Calculations on SiF$_3$-Si(SiH$_3$)$_2$GeH$_3$ as a SiGe cluster model, Si-Si bond oxidized by CH3CO3H(aq) (reactants plus 3 explicit H2O, etchant conc. 1 M, multistep oxidative route) with ωB97M-V/SMD//B3LYP-D4 (remark: this method missed its lab check; the change with temperature is unreliable) yield a Gibbs free energy barrier at 80 °C (largest rise from the reactants or any preceding minimum) of 53.8 kJ mol⁻¹ and a log10 of the Eyring rate constant per bond (s⁻¹) at 80 °C and 1 M etchant of 4.9.